Compound; Theory; Remark; TS Ti···O distance (bond cleavage) [Å]; O–H distance in the transition state, forming bond [Å]; Magnitude of the imaginary frequency at the transition state in the rigid-slab approximation [cm-1]; Transition-state net Bader charge of the adsorbate [e]; Zero-point energy contribution to the forward activation barrier [eV]
the reaction Ti(CH3CH(CH3)O)2(NH2)* + H* → Ti(CH3CH(CH3)O)(NH2)* + CH3CH(CH3)OH* on N/Ti-terminated TiN(100); rev-vdW-DF2; "the saddle is only one stage's, and another may be higher; DFT didn't follow the whole path"; 3.25; 0.98; 49; -0.12; 0.13